With r2SCAN+rVV10 shifted to the HSE06 gap, we obtain for rhombohedral francium rubidium silver arsenide FrRb2Ag3As2 [R-3m] a refractive index extrapolated to infinite wavelength of 2.71, an ε∞ of 7.32, a real part of the complex refractive index at 589 nm of 3.35, a static electronic birefringence of 0.033, a birefringence value (Δn) at λ = 589 nm of 0.231 and a photon energy hν at the 1 per micron onset of direct absorption of 1.84 eV.
With DFT (r2SCAN), we obtain for tetragonal dysprosium titanium silicide DyTiSi [P4/nmm] (remark: metallic, and in good metals electrons carry most of the heat) a B/G of 1.58, a longitudinal elastic wave velocity (vl) of 5.21 km/s, a shear sound velocity of 3.06 km/s, an average acoustic velocity of 3.39 km/s, a TD of 369 K and a minimum lattice thermal conductivity of 0.84 W/(m K).
With r2SCAN+rVV10, we obtain for orthorhombic lanthanum manganese selenide La3MnSe6 [Cmc21] a manganese electric field gradient (Vzz) of -3.40 ×10²¹ V/m², an electric field gradient asymmetry η at the manganese nucleus of 0.74, a Mn quadrupolar coupling constant CQ (absolute value) of 27.1 MHz and a highest NQR transition frequency for Mn of 7.50 MHz.
With r2SCAN+rVV10, we obtain for monoclinic Rb2TaBr4F2 [C2/m] a ⟨V_Bader⟩(Rb) of 27.5 Å3, a ⟨V_Bader⟩(Ta) of 12.5 Å3, a ⟨V_Bader⟩(Br) of 38.2 Å3 and a ⟨V_Bader⟩(F) of 17.8 Å3.
Calculations on monoclinic Mg-Zn-Ga compound MgZn5Ga6 [P2/m] with DFT (r2SCAN) yield a Bader partial charge averaged over Mg sites of 1.57 e, a Bader partial charge averaged over Zn sites of 0.00 e and a Bader partial charge averaged over Ga sites of -0.26 e.
Calculations on orthorhombic barium magnesium germanide Ba3MgGe2 [Ibam] with DFT (r2SCAN) yield a me* along c of 0.25 m0, a conduction-band effective mass along a of 0.25 m0 and a b-axis electron effective mass of 1.2 m0.
Calculations on triclinic ZnGaAlTeSe3 [P1] with r2SCAN+rVV10 shifted to the HSE06 gap yield a refractive index extrapolated to infinite wavelength of 2.59, an ε∞ of 6.73, a real part of the complex refractive index at 589 nm of 2.80, a static electronic birefringence of 0.033, a birefringence value (Δn) at λ = 589 nm of 0.062 and a photon energy hν at the 1 per micron onset of direct absorption of 2.78 eV.
Calculations on orthorhombic manganese ruthenium silicide Mn2RuSi [Pmm2] with DFT (r2SCAN) yield a Mn 3d projected DOS at the Fermi level (states/eV per Mn atom) of 0.51, a Ru 4d projected DOS at the Fermi level (states/eV per Ru atom) of 0.55 and a Si 3p projected DOS at the Fermi level (states/eV per Si atom) of 0.22.
Calculations on HfTa2Mn3 [P4/mmm] with DFT (r2SCAN) yield a B0 of 218 GPa.
Calculations on BaCaLa2Te4 [P2/m] with r2SCAN+rVV10 yield a volume-normalised absorption cross-section of a small spherical particle in water over 400–700 nm of 6.0 μm²/μm³ and a volume-normalised absorption cross-section of a small spherical particle in water over 700–1350 nm of 22 μm²/μm³.
With hybrid DFT (HSE06), we obtain for orthorhombic ordered Sr1.5Ca0.5Ge [Ibam] a computed Eg of 0.76 eV.
Calculations on rhombohedral sodium scandium zirconium selenide Na3Sc3ZrSe8 [R-3m] with DFT (r2SCAN) yield an energy spacing of the two uppermost valence bands of 0.00 eV.